Calculated properties

Task: estimate the DFT-HSE06 result for W3Te4S2 (P3m1, No. 156).
Answer: calculated band gap in the presence of spin-orbit coupling 0.00 eV

Q: What does r²SCAN+rVV10 give for Y6InSe3 (P21/m, No. 11)?
A: The average net Bader charge per Y atom is 1.25 e, the average net Bader charge per In atom is -2.21 e and the average net Bader charge per Se atom is -1.76 e.

Q: What does DFT-r2SCAN give for GdAuAs2 (Pnma, No. 62)?
A: The largest spin magnetic moment in an atom-centered sphere is 7.04 μB and the energy of the most stable non-altermagnetic spin configuration with respect to the most stable altermagnetic one is -8.0 meV per magnetic atom.

Q: What does DFT-HSE06 give for Co3Ir (Pmmn, No. 59)?
A: The calculated energy band gap is 0.00 eV.

Task: estimate the r²SCAN+rVV10 result for C26H26Cu2N8O8 (P-1, No. 2).
Answer: pressure derivative of the band gap 33.4 meV/GPa, calculated change in band gap per unit volumetric strain -0.43 eV, calculated logarithmic volume derivative of the minimum direct bandgap 0.63 eV and modulus of hydrostatic compression 13.0 GPa

Task: estimate the r²SCAN+rVV10 result for Ca2Bi (P4/nmm).
Answer: net spin moment with SOC 0.97 μB per formula unit

Task: estimate the r²SCAN shifted to the HSE06 gap result for HoB6O9(OH)3 (R3c, No. 161).
Answer: n(0) 1.59, high-frequency dielectric constant ε_∞ 2.52, n(589 nm) 1.60, birefringence in the long-wavelength limit 0.029, birefringence at 589 nm 0.030 and reciprocal dispersive power 87

Q: What does r²SCAN shifted to the HSE06 gap give for Y2Cu2O2SeS (P4mm, No. 99)?
A: The calculated energy difference ΔE (absorption onset minus band gap) is 0.05 eV, the photon energy at which the direct absorption coefficient reaches 10 μm⁻¹ is 3.51 eV, the α_direct at λ = 589 nm is 0.00 per μm and the limiting efficiency of a 0.5-micrometre-thick solar cell based on the direct absorption spectrum is 10.1 %.

Task: estimate the r²SCAN+rVV10 result for C7H14BrNO (P-1, No. 2).
Answer: electron density-of-states effective mass 6.5 mₑ, N_c at 300 K 4.2e+20 cm^-3, gap to the next-higher conduction band 0.07 eV, effective mass of holes 6.3 mₑ, hole DOS effective mass 14 mₑ and valence band effective density of states N_v at 300 K 1.3e+21 cm^-3

Q: What does DFT-r2SCAN give for DyNi12B6 (R-3m, No. 166)?
A: The d_NN(Ni–B) is 2.02 angstrom and the d_NN(Dy–Ni) is 3.03 angstrom.

Task: estimate the r²SCAN+U result for Sr2NiPoO6 (C2/m, No. 12).
Answer: electron density-of-states effective mass 0.50 mₑ, N_c at 300 K 8.8e+18 cm^-3, energy separation to the next conduction band of the same spin 1.32 eV, effective mass of holes 0.89 mₑ, hole DOS effective mass 2.1 mₑ and valence band effective density of states N_v at 300 K 7.7e+19 cm^-3

Q: What does DFT-r2SCAN give for TiPt2Zn2 (Cmmm, No. 65)?
A: The ε″ (interband, 0.5 eV) is 25, the ε″ (interband, 0.75 eV) is 37, the ε″ (interband, 1 eV) is 28, the ε″ (interband, 1.25 eV) is 27, the ε″ (interband, 1.5 eV) is 26 and the ε″ (interband, 2 eV) is 15.

Q: What does r²SCAN+rVV10 give for Cu3O2Cl2 (P-1, No. 2)?
A: The mean atomic volume is 14.7 Å³ per atom.

Task: estimate the DFT-r2SCAN result for CrRh4AuGa2 (P4/mmm).
Answer: magnetic moment 0.00 Bohr magnetons per atom

Q: What does DFT-HSE06 give for Mn3Fe(PO4)6 (R3, No. 146)?
A: The calculated energy band gap is 0.00 eV.

Task: estimate the DFT-r2SCAN result for CeAuAl (Pnma, No. 62).
Answer: E_f -0.76 eV/atom

Q: What does r²SCAN+rVV10 give for NdErSe3 (Cmcm, No. 63)?
A: The ΔE(VB1–VB2) is 0.26 eV.

Q: What does DFT-r2SCAN give for NiIr2Pt (Pmm2)?
A: The density of states at the Fermi level with spin-orbit coupling is 1.12 per eV per atom and the E_coh with spin-orbit coupling is 5.62 eV/atom.

Task: estimate the DFT-r2SCAN result for Rb2SeO4 (Pnma, No. 62).
Answer: modulus of rigidity (G) 13.4 GPa, modulus of elasticity 34.5 GPa, Poisson ratio 0.29, D_calc 3.93 g/cc, modulus of hydrostatic compression 27.1 GPa and universal elastic anisotropy index 0.21
When Rb2SeO4 (Pnma) is measured, the density is 3.9 g/cm³ (rhombic).

Task: estimate the r²SCAN+rVV10 result for C10H6OS2 (P212121).
Answer: mean atomic volume 11.6 Å³ per atom

Q: What does DFT-r2SCAN give for ScPaGe2O8 (I-4m2)?
A: The electron density-of-states effective mass is 32 mₑ, the N_c at 300 K is 4.6e+21 cm^-3, the gap to the next-higher conduction band is 0.00 eV, the effective mass of holes is 1.9 mₑ, the hole DOS effective mass is 8.9 mₑ and the valence band effective density of states N_v at 300 K is 6.6e+20 cm^-3.

Q: What does DFT-r2SCAN give for LaY3 (R-3m, No. 166)?
A: The minimum Y–Y interatomic distance is 3.63 angstrom and the d_NN(La–Y) is 3.65 angstrom.

Task: estimate the DFT-r2SCAN result for Li5NpS6 (C2/m).
Answer: d_NN(Np–S) 2.52 angstrom and d_NN(Li–S) 2.57 angstrom

Task: estimate the DFT-r2SCAN result for La6NiIr2Pt (R3, No. 146).
Answer: ω_p 2.29 eV, r.m.s. Fermi speed 2.92 ×10⁵ m/s, ρλ 30.5 ×10⁻¹⁶ Ω m², ω_p,min 2.26 eV, ω_p,max 2.34 eV and ρλ product along the best axis 28.6 ×10⁻¹⁶ Ω m²

Q: What does DFT-r2SCAN give for Nb3Ni2Si (Fd-3m, No. 227)?
A: The 4d-projected local density of states at the Fermi level per eV per niobium atom is 0.93, the 3d-projected local density of states at the Fermi level per eV per nickel atom is 0.60 and the 3p-projected local density of states at the Fermi level per eV per silicon atom is 0.11.

Q: What does DFT-r2SCAN give for NpOSe (P4/nmm, No. 129)?
A: The modulus of rigidity (G) is 66.0 GPa, the modulus of elasticity is 166 GPa, the Poisson ratio is 0.26, the D_calc is 10.4 g/cc, the modulus of hydrostatic compression is 113 GPa and the universal elastic anisotropy index is 0.35.

Task: estimate the DFT-r2SCAN result for Zr2Co3Ni4 (Fmmm, No. 69).
Answer: ω_p 3.38 eV, r.m.s. Fermi speed 3.09 ×10⁵ m/s, ρλ 14.2 ×10⁻¹⁶ Ω m², ω_p,min 3.05 eV, ω_p,max 3.55 eV and ρλ product along the best axis 12.7 ×10⁻¹⁶ Ω m²

Q: What does r²SCAN+rVV10 give for Cs2CuAuCl6 (I4/mmm, No. 139)?
A: The ΔE(VB1–VB2) is 0.81 eV.

Q: What does DFT-r2SCAN give for LaAg(SeO4)2 (P-1, No. 2)?
A: The calculated minimum direct energy gap is 3.09 eV.

Q: What does DFT-r2SCAN give for BaRhZn2Ga (P4/mmm, No. 123)?
A: The d_NN(Rh–Ga) is 2.38 angstrom, the d_NN(Rh–Zn) is 2.45 angstrom and the d_NN(Ba–Zn) is 3.41 angstrom.

Q: What does DFT-HSE06 give for CsFeInCl6 (C2, No. 5)?
A: The size of the largest magnetic moment inside any iron atomic sphere is 3.62 μB.

Q: What does DFT-r2SCAN give for Li2CaSn (Fm-3m)?
A: The 3d-projected local density of states at the Fermi level per eV per calcium atom is 0.062, the 5s-projected local density of states at the Fermi level per eV per tin atom is 0.00 and the 5p-projected local density of states at the Fermi level per eV per tin atom is 0.003.